{"formula": "F_O in a-InGaZnO₄ (cooling rate 3 K/ps)", "case": "first coordination shell of the O site before defect formation: Ga 1.90 Å, Zn 1.92 Å, Zn 2.01 Å, In 2.30 Å", "xc": "HSE06 (relaxed in HSE06)", "remark": "a learned potential made the glass; not checked against measurements; one site in one model; includes a lasting rearrangement of the glass", "Fermi level, counted upwards from the conduction band minimum, at which the ion takes two electrons and parts into a neutral O vacancy and a distant ion (charge +1) [eV]": 0.52}
{"formula": "substitutional F at the O site in a-InGaZnO with In:Ga:Zn = 1:1:2", "case": "O site with Zn–O bonds of 1.98 and 2.13 Å and In–O bonds of 2.11 and 2.21 Å before substitution", "xc": "DD-PBE0", "remark": "a learned potential made the glass; not checked against measurements; one site in one model", "Fermi level, counted upwards from the conduction band minimum, at which the ion takes two electrons and parts into a neutral O vacancy and a distant ion (charge +1) [eV]": 0.25}